DFT results

Task: estimate the PBEsol result for FeVTe in F4̄3m.
Answer: D_calc 8.22 g/cm^3 and density of states at the Fermi level 0.76 per eV per atom

Q: What does r²SCAN+rVV10 give for CsReBr2Cl2 in C2/c?
A: The V/N is 30.5 A^3/atom.

Task: estimate the DD-r²SCANH result for KSiBO₄ in P6₃.
Answer: minimum direct energy gap less the fundamental gap with the dielectric-dependent hybrid DD-r²SCANH 0.08 eV

Task: estimate the r²SCAN result for LiYTe₂ in P3̄m1.
Answer: V/N 29.0 A^3/atom